Zn5Co4Fe (P4/mmm, no. 123) by DFT (r2SCAN) -> density 8.416 g/cm³, mean distance to the nearest neighbour 2.513 Å, lattice constant a 2.513 Å, lattice constant c 19.32 Å, mean distance from the Zn site to its 8 nearest neighbours 2.566 Å
ordered NaLiMg0.5Zn0.5Te2 (Cm, no. 8), +3.6% [010] uniaxial strain, lateral dimensions fixed by PBE0 -> calculated band gap 2.51 eV
Bi2AgS3F (P2_1/m, no. 11) by DFT (PBEsol) -> volume 20.8 Å³ per atom
Cu2MgSiSSe3 (Cm, no. 8), Cm site ordering, fraction of unlike pairs = 50% by DFT (r2SCAN) -> volume 21.1 Å³ per atom
In4NP2As (Pmm2) by DFT (r2SCAN) -> lattice constant a 4.041 Å, lattice constant b 8.179 Å, lattice constant c 5.659 Å, density 5.417 g/cm³, mean distance to the nearest neighbour 2.379 Å
Ni5Al6 (Immm), -1% biaxial strain in the (001) plane by vdW-DF-cx -> calculated band gap 0.00 eV
Sn3MgS2Se2 (R-3m, no. 166) by hybrid DFT (HSE06) (remark: doubtful: it includes the strain energy of another functional's geometry) -> energy of formation -0.61 eV per atom
Mn2CrI6 (C2/m, no. 12), under biaxial strain of +1% in the (001) plane by HSE03 -> net moment 1.56 μB per atom
Gd2CN2O2 (P-3m1), -0.75% biaxial strain in the (0001) plane by hybrid DFT (HSE06) (remark: doubtful) -> hole mass (harmonic mean over directions) 2.762 m_e
CdAg3 (Pnma) by SOGGA -> density of states within about 0.4 eV of the Fermi level 0.274 states/eV per atom, energy relative to the Pm-3m structure 9.41 meV/atom
WZr2S2Se4 (P3m1, no. 156) by r2SCAN+rVV10 -> density of states within about 0.2 eV of the Fermi level 0.234 states/eV per atom
CrGa (Pm-3m) by WC -> density of states within about 0.4 eV of the Fermi level 0.915 states/eV per atom, largest spin moment on one atom 2.738 μB